Crystal, Space group, Method, Remark, Density of states N(E) averaged over approximately E_F ± 0.2 eV [states/eV per atom]
monoclinic Ga4Cd, C2/m, OFR2, doubtful: it relaxed to a cell whose proportions differ from the given one's by over 8%, 0.303